DFT results

crystal, method, remark, energy of the quartet relative to the sextet [kJ/mol], energy of the doublet relative to the sextet [kJ/mol]
gaseous Co(NH2)2Cl2, r2SCAN-D4//ωB97X-D3(BJ), a ground state's spin is unsure, -3.7, -13.7